Within PET-OMat-S (machine-learned potential), the (110) surface of ZrTiN2 (space group P4/mmm) (4.5 Å film) is found to have an E<sub>surf</sub> of 1.13 J m⁻².
A (0 0 1) slab of HfO<sub>8</sub>Zr<sub>3</sub> (space group Immm) (3.5 Å film) was studied in DFT-r2SCAN, where its E<sub>surf</sub> equals 2.10 J m⁻².
Within PET-OMat-S (machine-learned potential), a (1 0 0) slab of CaO<sub>6</sub>SrTi<sub>2</sub> (space group I-42m) (8.1 Å film) is found to have an E<sub>surf</sub> of 0.87 J m⁻².
Within optB88-vdW, a (1 1 0) slab of GeO<sub>4</sub>Si (space group C222<sub>1</sub>) (15.2 Å film) (remark: doubtful: it includes the strain energy of another functional's geometry) is found to have an E<sub>surf</sub> of 1.06 J m⁻².
A (0 0 1) slab of CrGeTe<sub>2</sub> (space group Pnnm) (8.1 Å film) was studied in DFT-PBE (remark: doubtful: it includes the strain energy of another functional's geometry), where its E<sub>surf</sub> equals 0.34 J m⁻².
Within MACE-MPA-0 (machine-learned potential), a (1 1 0) slab of CsCl-type RuSi (space group Pm-3m) (6.2 Å film) is found to have an E<sub>surf</sub> of 1.81 J m⁻².
Within DFT-r2SCAN, a (11-20) slab of SeTeZn<sub>2</sub> (space group R3m) (4.1 Å film) is found to have an E<sub>surf</sub> of 0.26 J m⁻².
Within DFT-PBEsol, a (11-20) slab of BiCu<sub>2</sub>Sn (space group P-6m2) (8.5 Å film) is found to have an E<sub>surf</sub> of 0.79 J m⁻².
Within DFT-PBEsol, a (0 1 0) slab of Cd<sub>3</sub>MgO<sub>4</sub> (space group Amm2) (8.7 Å film) is found to have an E<sub>surf</sub> of 2.04 J m⁻².
A (0 1 0) slab of Sb<sub>4</sub>SeTe<sub>5</sub> (space group Cm) (4.2 Å film) was studied in PBE+D3(BJ) (remark: doubtful: it includes the strain energy of another functional's geometry), where its E<sub>surf</sub> equals 0.49 J m⁻².
Within DFT-PBE, a (1 0 0) slab of FeB-type SiZr (6.9 Å film) (remark: doubtful: it includes the strain energy of another functional's geometry) is found to have an E<sub>surf</sub> of 2.33 J m⁻².
A (11-20) slab of CuPt-ordered GaInP<sub>2</sub> (space group R3m) (4.0 Å film) was studied in PET-MAD-S 1.6 (machine-learned potential), where its E<sub>surf</sub> equals 0.60 J m⁻².